Calculated properties

## hafnium sulfide (HfS) (space group P6_3/mmc)
PET-OMat-S (machine-learned potential) results
formation enthalpy: -1.42 eV/atom

## Hf2PbC (space group P63/mmc)
DFT-HSE06 results
formation enthalpy: -0.74 eV/atom

## CuHg2GaTe2SeS (space group P1)
vdW-DF3-opt1 results
formation enthalpy: -0.23 eV/atom

## titanium vanadium iodide (TiVI6) (space group P-31m)
DFT-r2SCAN results
remark: not the ground state; doubtful: it includes the strain energy of another functional's geometry
formation enthalpy: -1.04 eV/atom

## Ag2HgPbSe2Te2 (space group Fmm2)
DFT-r2SCAN results
formation enthalpy: -0.17 eV/atom

## Ba2H3I (space group P-3m1)
RPA@r2SCAN results
formation enthalpy: -1.09 eV/atom

## Y2Ag2Se3S (space group Cm)
DFT-PBEsol results
formation enthalpy: -1.25 eV/atom

## Pt6AuMn (space group Fm-3m)
PET-OMat-S (machine-learned potential) results
remark: not the ground state
formation enthalpy: -0.14 eV/atom